zinc oxide (ZnO), Be$_{\mathrm{Zn}}$ center; HSE06; distance from the Be atom to its nearest neighbour, O (charge 0): 1.69 Å; displacement of the Be atom from the lattice site (charge 0): 0.01 Å
rutile SnO$_{2}$, Be$_{\mathrm{Sn}}$ center; DD-RSH-CAM (remark: this charge state isn't settled); distance from the Be atom to its nearest neighbour, O (charge -2): 1.58 Å; displacement of the Be atom from the lattice site (charge -2): 0.95 Å
ZnInGaO4 (space group R3m), Be on In's site; r²SCAN; distance from the Be atom to its nearest neighbour, O (charge 0): 1.62 Å; displacement of the Be atom from the lattice site (charge 0): 0.84 Å; distance from the Be atom to its nearest neighbour, O (charge -1): 1.65 Å; displacement of the Be atom from the lattice site (charge -1): 0.75 Å
monoclinic ZrO$_{2}$, Be$_{\mathrm{Zr}}$ center; DD-RSH-CAM (remark: this charge state isn't settled); distance from the Be atom to its nearest neighbour, O (charge +2): 1.64 Å; displacement of the Be atom from the lattice site (charge +2): 0.87 Å; distance from the Be atom to its nearest neighbour, O (charge +1): 1.59 Å; displacement of the Be atom from the lattice site (charge +1): 1.00 Å; distance from the Be atom to its nearest neighbour, O (charge -2): 1.53 Å; displacement of the Be atom from the lattice site (charge -2): 1.09 Å